Simulation summary

Compound, Space group, System, Functional, Calculated VBM–CBM gap [eV]
ordered AgMg0.5Hg0.5AsS3, "P1, #1", "ε_[100] = +0.75%, uniaxial", HSE06+D3(BJ), 2.4